DFT results

We ran r2SCAN+rVV10 on Rb5CuO2S (100) (P4/mmm) and found that its E_surf is 0.31 J m⁻².
We ran r2SCAN+rVV10 on RbKSn2O3 (10-17) (R-3m) and found that its E_surf is 0.54 J m⁻².
When the (100) surface of PtTl2 (I4/mcm) is calculated with r²SCAN, the E_surf is 0.35 J m⁻².
When LaMoO4 (22-1) (P21/c) is calculated with r²SCAN, the E_surf is 0.68 J m⁻².
We ran r2SCAN+rVV10 on ZrNbO4 (001) (C2/m) and found that its E_surf is 1.02 J m⁻².
We ran r2SCAN+U on the (100) surface of MnTa2O6 (P42/mnm) and found that its E_surf is 1.15 J m⁻².
When Mn3FeS6 (11-26) (R-3) is calculated with r²SCAN, the E_surf is 0.37 J m⁻².
When the (100) surface of BeGeAsP (Cc) is calculated with r²SCAN (remark: may be polar), the E_surf is 1.21 J m⁻².
When aluminium telluride (201) (Cc) is calculated with r2SCAN+rVV10, the E_surf is 0.44 J m⁻².
We ran r²SCAN on YHf2N2 (001) (Immm) and found that its E_surf is 1.90 J m⁻².
When the (31-3) surface of CaZn3O4 (Cm) is calculated with r²SCAN, the E_surf is 0.83 J m⁻².
When BaAu2GeSe4 (010) (I222) is calculated with r2SCAN+rVV10, the E_surf is 0.41 J m⁻².
We ran r²SCAN on SrZrTeO6 (0001) (P312) (remark: may be polar) and found that its E_surf is 1.89 J m⁻².
We ran r²SCAN on the (11-21) surface of Sr3NiOs2O9 (P-3m1) (remark: may be polar) and found that its E_surf is 1.33 J m⁻².
When the (110) surface of Pb2Te3 (C2/c) is calculated with r2SCAN+rVV10 (remark: perhaps lowered by a distortion), the E_surf is 0.38 J m⁻².
When Ta4CoC2 (10-10) (P63/mmc) is calculated with r²SCAN, the E_surf is 2.37 J m⁻².